| formula | space group | method | remark | result |
|---|---|---|---|---|
| Ru<sub>2</sub>Ni<sub>2</sub>La<sub>2</sub>PbSrO<sub>12</sub> | No. 146 | r2SCAN | - | maximum local magnetic moment 1.60 μ_B; μ_0M_s 0.00 T; energy by which FM order is favored over the best competing order -22 meV per magnetic atom |
| Fe2Co3Al | P-3m1 | r2SCAN | - | maximum local magnetic moment 3.00 μ_B; μ_0M_s 1.71 T; magnitude of the spin polarization at the Fermi level 100 %; energy by which FM order is favored over the best competing order 142 meV per magnetic atom |
| Ni4ScIn6SnO16 | P2/m | r²SCANh | the magnetic order is undecided | maximum local magnetic moment 1.70 μ_B; μ_0M_s 0.00 T; energy by which FM order is favored over the best competing order -9 meV per magnetic atom |
| YMg4Zr3 | Im-3m | r2SCAN | the magnetic order is undecided | maximum local magnetic moment 0.29 μ_B; μ_0M_s 0.00 T; magnitude of the spin polarization at the Fermi level 6 %; energy by which FM order is favored over the best competing order 13 meV per magnetic atom |
| ilmenite-type SnMnO<sub>3</sub> | No. 148 | r²SCAN+U | - | maximum local magnetic moment 4.21 μ_B; μ_0M_s 0.00 T; energy by which FM order is favored over the best competing order -13 meV per magnetic atom |
| TcBaO<sub>3</sub> | No. 221 | r2SCAN | - | maximum local magnetic moment 1.50 μ_B; μ_0M_s 0.00 T; energy by which FM order is favored over the best competing order -412.8 meV per magnetic atom |
| Ti<sub>4</sub>O<sub>3</sub>N | No. 221 | r2SCAN | - | maximum local magnetic moment 0.71 μ_B; μ_0M_s 0.04 T; magnitude of the spin polarization at the Fermi level 1 % |
| VFeCoO<sub>4</sub> | No. 76 | r²SCAN+U | - | maximum local magnetic moment 3.72 μ_B; μ_0M_s 0.00 T; energy by which FM order is favored over the best competing order -149 meV per magnetic atom |